Computed values

1. Nb3VTe8 in R-3m, two-dimensional crystal, layer number N = 1: LDA+SOC (remark: not the ground state) D(E) averaged from about 0.2 eV below to about 0.2 eV above E_F 0.716 states/eV per atom, largest atomic spin magnetic moment 1.323 μ_B, magnitude of the largest atomic orbital magnetic moment 0.022 μ_B
2. HfPd2P2 in P-3m1, (11-20) surface, 7.8-Å-thick slab: r2SCAN-L computed bandgap 0.00 eV
3. La4Ni3Pt3Mn2Si8 in C2: N12 (remark: doubtful: it includes the strain energy of another functional's geometry) formation energy -0.96 eV/atom
4. NbWSiC3 in Cm: r2SCAN meta-GGA volume 12.4 Å^3/atom
5. CrRu2 in C2/m, (001) surface, 12.0-Å-thick slab: r2SCAN meta-GGA (remark: doubtful) WF 4.71 eV
6. Ga2GeTe in I-42d, (110) surface, 8.4-Å-thick slab: r2SCAN meta-GGA ionization potential 4.85 eV
7. BaPtTeO6 in P312: DFT (PBEsol) volume 15.3 Å^3/atom
8. L12 Pt3Sn, Ag_Sn defect, sublattice concentration 1/8: HSE06 hybrid DFT substitution energy E_sub 2.18 eV
9. Y2ZrO5 in C2/c: HSE06 hybrid DFT lattice parameter along the a axis 11.72 angstrom, unit-cell edge length b 5.510 angstrom, lattice parameter c 7.655 angstrom
10. TiP2S6 in R3, sheet, 1 layer: PET-MAD-S 1.6+D3(BJ) (machine-learned potential) cleavage energy 0.32 J/m^2
11. ordered Cr2In0.5Al0.5C in P-6m2, neutral C_Al defect, supercell of 32 atoms: r2SCAN meta-GGA (remark: doubtful) D(E) averaged from about 0.4 eV below to about 0.4 eV above E_F 0.587 states/eV per atom, spin polarization near the Fermi level 18.19 %, net magnetic moment of the simulation cell (spin only) 17.95 μ_B, largest atomic spin magnetic moment 2.136 μ_B
12. ordered LaNi2Ge0.5Si1.5 in P-4m2, neutral v_Ni defect (site 1 of 3), 30-atom cell, μ_i = μ_i(pure element): HSE06 hybrid DFT (remark: doubtful: it includes the strain energy of another functional's geometry) energy of formation 1.69 eV
13. Au3Ag7In2 in P3m1, neutral v_Ag defect (site 5 of 7), 48-atom cell, μ_i = μ_i(pure element): r2SCAN meta-GGA energy of formation 0.75 eV
14. ordered Zr0.5Ti0.5Se2 in P2/m, Na_Ti defect, Na doping level: 12.5%: DFT-LDA D(E) averaged from about 0.4 eV below to about 0.4 eV above E_F 0.277 states/eV per atom
15. Ti2Ir in I4/mmm, (100) surface, 6.1-Å-thick slab: DFT-LDA D(E) averaged from about 0.2 eV below to about 0.2 eV above E_F 1.282 states/eV per atom
16. Hg2Zn3Se5 in Cm, Ga substituting for Zn (site 1 of 3), 1 in 9: DFT-LDA (remark: doubtful: it includes the strain energy of another functional's geometry) substitution energy E_sub 0.88 eV
17. MgPbBr4 in P2/m: r2SCAN+D3(BJ) formation energy -1.54 eV/atom
18. Ti4AgZn in P4/mmm, (110) surface, 4.2-Å-thick slab: HSE06 hybrid DFT WF 4.07 eV
19. ordered Hf0.5Zr0.5VS4 in C2/m: r2SCAN meta-GGA (remark: doubtful: it includes the strain energy of another functional's geometry) formation energy -1.36 eV/atom
20. HfNb4MoN6 in R3, O substituting for N (site 1 of 2), 1 in 24: r2SCAN meta-GGA D(E) averaged from about 0.4 eV below to about 0.4 eV above E_F 0.158 states/eV per atom
21. Mg10Zn3Ga3 in P-62m, neutral v_Zn defect, supercell of 32 atoms: DFT (PBEsol) D(E) averaged from about 0.4 eV below to about 0.4 eV above E_F 0.380 states/eV per atom
22. Ca2Mg3Ir in P6_3/mmc, (10-10) surface, 15.3-Å-thick slab: DFT (PBEsol) WF 2.97 eV
23. Rb2PtC4N4 in Imma, P_N defect (2-fold site), sublattice concentration 1/16: HSE06 hybrid DFT (remark: doubtful: the cell isn't fully relaxed) computed widest DOS gap near the Fermi level E_F 3.882 eV, computed gap between the highest occupied and lowest unoccupied levels 3.882 eV
24. UAs2 in Pnma, (010) surface, 3.8 Å film: CHGNet 0.3.0 (machine-learned potential) surface energy γ 0.72 J/m^2